low-density amorphous InGaZnO4 (5.53 g/cm³), O atom (bonded to 3 Ga; 3.22 Å from the defect) at an O vacancy holding one H (charge -1; as H on metal; the missing O was bonded to 1 Ga and 2 Zn; nearest metals Zn at 1.8 Å, Zn at 2.5 Å, Ga at 2.7 Å, Zn at 3.4 Å and Ga at 3.8 Å) by r²SCAN (remark: such values missed their lab check; a learned potential made the glass; metals trap two of the electrons, and in HSE06 such forms are almost never as stable as charge +1) -> ¹⁷O NMR quadrupolar coupling parameter C_Q 5.23 MHz, EFG asymmetry parameter η 0.54
alpha-Al2O3 in R-3c, interstitial Ir, net spin 0 μB at charge +3 and 1 μB at charge +2, in a metastable form at charge +3 by r²SCAN + one-dimensional multiphonon theory with HSE06 coupling (remark: the same atoms are lower as another defect; the carrier changes its orbital on the way; from an extrapolated curve; other routes probably dominate; such values missed their lab check badly, and real capture can be far faster) -> electron-capture cross section of the +3 charge state at 300 K, direct multiphonon process 1.3e-16 cm²
an isolated pair of neutral Mn and Cd atoms, lowest electronic state found, spin-unrestricted by scalar-relativistic r²SCAN -> net number of unpaired spins at a separation of 0.8 Å 3, net number of unpaired spins at a separation of 0.9 Å 3, net number of unpaired spins at a separation of 1 Å 3, net number of unpaired spins at a separation of 1.1 Å 3, net number of unpaired spins at a separation of 1.2 Å 3, net number of unpaired spins at a separation of 1.3 Å 5
additional H atom in a-Ti42Si8N50, mean over sampled cells, zero-point vibrations neglected by r²SCAN (remark: not checked against measurements; for H in metallic glasses such barriers are mostly above the measured ones; a learned potential made the glass) -> activation energy of permeability (per atom, from H2 gas) 1.21 eV
cobalt metal (Co) in #194, (0001) face, without surface reconstruction by PBEsol (remark: not checked against measurements) -> specific surface energy 2.52 J/m^2; vs measured: Co (phase not stated): mean surface energy 2.282 J/m² (high temperature, printed temperature unit doubtful)
(11-20)-oriented 180° domain wall in Ga0.933Sc0.067N with the wurtzite structure, armchair IDB, one randomly generated alloy supercell, N = 240 sites by r²SCAN+rVV10 -> average length of the bonds formed by Ga within a ferroelectric domain 1.948 Å, average length of the bonds formed by Sc within a ferroelectric domain 2.060 Å, Ga mean bond length (domain wall) 1.942 Å, Sc mean bond length (domain wall) 2.057 Å
2×1-reconstructed Si(100) with both atoms of each dimer terminated by one H apiece, reaction Si-H* + Mo(cht)(CO)3 → Si-Mo(CO)3(cht·H)* (Mo(cht)(CO)3 = tricarbonyl(cycloheptatriene)molybdenum), 1.18 nm² supercell, gas pressure 10 Pa by transition-state theory on optB88-vdW//r²SCAN+rVV10 (remark: r2SCAN+rVV10 missed its lab check on sticking probabilities) -> activation energy of the reaction from the adsorbed state, from the local Arrhenius slope at 250 °C 1.06 eV, log k (base 10, k in s⁻¹) for the surface reaction from the adsorbed state at 250 °C 2.6, log10 kr (reverse reaction, kr in s⁻¹) at 250 °C 7.4, log10(forward TOF / s⁻¹) at 250 °C, without the back reaction -5.2
amorphous multicomponent oxide with In, Ga and Zn cations in a mole ratio of 3:1:1, O atom (neighbours Zn at 1.98 Å (which has 4 O), In at 2.11 Å (5 O), In at 2.18 Å (6 O), Zn at 2.29 Å (5 O); 2.94 Å from the defect) at an O vacancy (charge +1; the missing O was bonded to 3 In; nearest metals In at 2.0 Å, In at 2.1 Å, In at 2.3 Å, In at 3.3 Å and Ga at 3.6 Å) by LAK on r²SCAN geometries (remark: a learned potential made the glass; it may ionize in a larger cell; this form is never the stable one in HSE06) -> s-channel spin population in the atom's projector augmented-wave sphere 0.007 electrons, p-projected spin density integrated over the atomic PAW sphere 0.044 electrons
BH2* on O-precovered Mo(110), 8.0 O nm⁻², slab cell with a surface area of 1.12 nm² by rev-vdW-DF2 -> adsorbate net charge from Bader charge analysis -0.55 e, work function change upon adsorption, ΔΦ 0.03 eV, top harmonic vibrational frequency of the adsorbed species 2457 1/cm
isolated HfO2(111) slab of 5 cation planes built from the cubic P-43m phase, with 1 adsorbed HF per face in a 44 Å² surface unit cell by r²SCAN on r²SCAN+rVV10 geometries (remark: not checked against measurements; the film left that phase as it relaxed, and what it became depends on the search) -> surface excess energy per unit area relative to the parent crystal and gaseous HF at 0 K, averaged over both sides 0.329 J/m^2, energy with respect to the bulk monoclinic (P21/c) phase and isolated HF at 0 K 267.7 meV per cation
CH2NCCH on the mixed nickel/silicon-terminated NiSi (111) surface by optB88-vdW//rev-vdW-DF2 (remark: the same calculation in rev-vdW-DF2 missed its lab check) -> adsorption energy, with more negative values meaning stronger binding -3.62 eV, E_f [CH4(g)/NH3(g)/H2(g) reference] 3.50 eV
first transition state in the aqueous cleavage of the Si-N bond of SiF-NH at a corner of the cage Si4(NH)6, whose other corners bear H (a cluster model of silicon nitride) by F⁻, 3 further explicit waters, etchant at 1 mol/L, associative path; at this point: Si-F forms by B3LYP-D4/C-PCM -> r(Si–N_leaving) 1.745 Å, magnitude of the imaginary vibrational frequency 129 1/cm, internuclear distance of the nascent Si–F bond 2.447 Å, entering group–reaction centre–leaving group angle 78 degrees
the aqueous half-reaction [Ir(OH)3(H2O)3]⁺ + e⁻ ⇌ [Ir(OH)3(H2O)3] by PBE0-D3(BJ)/SMD//B3LYP-D4 with 12 explicit outer waters (remark: the method's mean absolute error on like measurements is 0.19 V) -> standard-state reduction potential referenced to SHE 0.68 V
amorphous In-Ga-Zn oxide (In:Ga:Zn = 1:1:2), O atom (bonded to 2 In, 1 Ga and 1 Zn; 3.72 Å from the defect) at an O vacancy (charge 0; the missing O was bonded to 1 In, 1 Ga and 2 Zn; nearest metals Zn at 1.8 Å, Ga at 2.1 Å, In at 2.5 Å, Zn at 2.6 Å and Zn at 2.9 Å) by LAK on r²SCAN geometries (remark: such values missed their lab check; a learned potential made the glass; the sign means little, as η is near 1) -> ¹⁷O NMR quadrupolar coupling parameter C_Q -2.45 MHz
the hcp Ru(0001) / 15.8 O atoms per nm² / hcp Ru(0001) junction, listed from the bottom up, close-packed rows parallel by RPBE (remark: the same calculation in r2SCAN missed its lab check; an idealized interface; a small or negative work is unsure) -> lowest work of separation over all cuts 0.10 J/m^2
gas-phase reaction Al(CH2Ph)Cl2 → AlCl2 + CH2Ph by PBE0-D3(BJ) -> Al-C bond length to the leaving ligand in the reactant 1.941 Å, overall Wiberg-Mayer bond order between the leaving ligand and the rest of the complex 0.77, reciprocal of the compliance constant of the bond that breaks 235 N/m, total Bader charge of the departing ligand in the reactant complex -0.70 e, electronic dissociation energy to frozen fragments 336 kJ mol⁻¹
amorphous In-Zn oxide (In:Zn = 1:3), Zn atom (neighbours O at 1.91, 1.94 and 2.05 Å; nearest metal Zn at 2.74 Å; 3.91 Å from the defect) at interstitial H (charge +1; as a hydroxyl; nearest metals Zn at 2.3 Å, Zn at 2.4 Å, Zn at 2.5 Å, Zn at 2.6 Å and Zn at 2.7 Å) by r²SCAN (remark: not checked against measurements; a learned potential made the glass; without the cell's charged background, about 0.2 eV higher per unit of positive charge; with the core hole its sign may differ) -> initial-state ΔBE(Zn 1s) vs. the Zn mean in the defect-free film 1.04 eV, initial-state zinc 1s core-electron binding energy minus that of the same atom without the defect 0.45 eV
pseudomorphic Au film on Ta(110) by r²SCAN+rVV10 (remark: this method missed its lab check on wetting) -> energy per atom to add ML 1, referenced to strain-free bulk metal (negative if wetting) -0.81 eV, layer 2 addition energy per atom, relative to the equilibrium bulk metal -0.18 eV, layer 3 addition energy per atom, relative to the equilibrium bulk metal 0.08 eV, change in surface free energy from the first ML at 0 K, with the metal chemical potential set to the bulk metal -1.69 J/m^2, energy released per atom on forming the first monolayer from free gas-phase atoms (positive if exothermic) 4.63 eV, ΔE_bury per atom (first ML beneath one substrate layer) 1.13 eV
first-order saddle point on the gas-phase potential energy surface for MoOF4 + Si(NH2)(OSiH3)3 → MoO(NH2)F3 + SiF(OSiH3)3, singlet path; second reactant: a molecular model of an amino group on oxide; surface modeled: silicon oxynitride by ωB97X-D3(BJ) -> distance between the Si and F atoms of the bond being made 1.82 Å, Si–F Mayer bond order (forming bond) 0.59
β-Si3N4(0001) with 6.0 × 10¹⁴ NH2/cm² and 6.0 × 10¹⁴ NH/cm², etch step (*N)2(*NH)SiF + H2O(g) → (*N)2SiF(OH)···*NH2 (H2O adding across the Si-N back bond (to *NH); biaxially strained by -2%), A_cell = 1.44 nm² by transition-state theory on r²SCAN+rVV10 (remark: this method missed its lab check on barriers) -> log₁₀[r(1 Torr, 25 °C)/s⁻¹] for reaction from the gas phase (r per free site) -19.9, log₁₀[r(1 Torr, 250 °C)/s⁻¹] for reaction from the gas phase (r per free site) -10.8, log₁₀[r(1 Torr, 600 °C)/s⁻¹] for reaction from the gas phase (r per free site) -5.8, base-10 logarithm of the first-order rate constant in s⁻¹ for reaction of the adsorbed reactant at 25 °C -17.1, base-10 logarithm of the first-order rate constant in s⁻¹ for reaction of the adsorbed reactant at 250 °C -5.2, base-10 logarithm of the first-order rate constant in s⁻¹ for reaction of the adsorbed reactant at 600 °C 1.1
trimethylsilylated α-cristobalite SiO2(101) (2.4 OSiMe3/nm², 2.4 OH/nm²), F atom (bonded to Si of the surface; one of 2 alike) of reacted ClF3 (split into CH3Cl (with CH3 from the slab, with no bond to the surface), CH3F (with CH3 from the slab, with no bond to the surface) and 2 × F (on Si)), adsorbed at a surface density of 0.61 × 10¹⁴ per cm² by PBEsol ΔSCF on r²SCAN+rVV10 geometries (remark: not checked against measurements; one of several forms of this termination; other products may be lower) -> ΔBE(F 1s) relative to the site-averaged value for F bonded to Cl in gas-phase ClF3 -2.27 eV
AlN(0001), with NH2 on three in four of the top Al atoms and NH3 on the rest, reaction N-H* + SiMe2(NMe2)2 → N-SiMe2(NMe2)* + HNMe2 (SiMe2(NMe2)2 = bis(dimethylamino)dimethylsilane), 1.00 nm² cell, gas at 10 Pa by transition-state theory on HSE06-D3(BJ)//r²SCAN+rVV10 (remark: r2SCAN+rVV10 missed its lab check on sticking probabilities; includes a surface proton's move; the polar slab has an unscreened field) -> log10 kr (reverse reaction, kr in s⁻¹) at 250 °C -6.7
amorphous-phase Al3O3N, reaction Al-N + H2O → Al-OH + H-N of one molecule with one Al-N bond, at a representative 1.89 Å Al–N bond, with the attacked Al coordinated by 2 O and 2 N, and the leaving N by 4 Al at 95°, 105° and 127° to that bond by r²SCAN+rVV10 (remark: this method missed its lab check on reaction energies; a learned potential made the glass; other bonds change too; the search is unsure in glasses with a metal; the molecule falls apart with no barrier; the attacked bond doesn't fully break) -> G(products) − G(reactants) at 25 °C with each gas at 1 bar 1.08 eV, G(products) − G(reactants) at 400 °C with each gas at 1 bar 1.75 eV, G(products) − G(reactants) at 900 °C with each gas at 1 bar 2.60 eV
amorphous In-Ga oxide (In:Ga = 2:1), In atom (bonded to 7 O; 2.68 Å from the defect) at interstitial H (charge -1; as a hydroxyl; nearest metals In at 2.4 Å, In at 2.6 Å, In at 2.7 Å, In at 2.8 Å and Ga at 3.1 Å) by r²SCAN (remark: not checked against measurements; a learned potential made the glass; metals trap two of the electrons, and in HSE06 such forms are almost never as stable as charge +1; without the cell's charged background, about 0.2 eV higher per unit of positive charge; with the core hole its sign may differ) -> initial-state ΔBE(In 1s) vs. the In mean in the defect-free film -0.02 eV, initial-state indium 1s core-electron binding energy minus that of the same atom without the defect 0.30 eV